First-principles data

Task: estimate the optB86b-vdW result for Na2PdS2 [Cmc21].
Answer: calculated band gap 0.95 eV

Q: What does HSE06 give for Li2YBiI6 [P21/m]?
A: The calculated band gap is 1.63 eV.

Task: estimate the HSE06 result for orthorhombic Al₂O₅Sr₂ [Ima2].
Answer: calculated band gap 4.58 eV

Task: estimate the HSE06 result for hexagonal As₂NiSc₂ [P6₃mc].
Answer: calculated band gap 0.00 eV

Q: What does HSEsol give for rhombohedral AsAu₂K [R-3m]?
A: The calculated band gap is 1.38 eV.

Task: estimate the r²SCAN+rVV10 result for orthorhombic F₃PbRb [Cmcm].
Answer: calculated band gap 3.81 eV

Task: estimate the r2SCAN result for tetragonal B₂Sc [I4₁/amd] (no spin).
Answer: calculated band gap 0.00 eV
Measurements on B2Sc (phase not stated) find a band gap of 0 eV (metallic, no gap).

Task: estimate the r2SCAN result for orthorhombic Cu₂NiO₃ [Cccm].
Answer: calculated band gap 0.51 eV